At the r2SCAN+rVV10 level, a surface Ir atom (bonded to 9 Ir, and to F of the adsorbate; level with the adsorbate-free surface's top heavy atom; one of 2 alike) beside intact adsorbed TaF5 on bare Ir(111) (coverage 0.98 per nm²) shows a shortest Ir–Ir bond length of 2.66 angstrom, a largest bonded Ir–Ir distance of 2.76 angstrom and a d(Ir–F_ads) of 2.19 angstrom.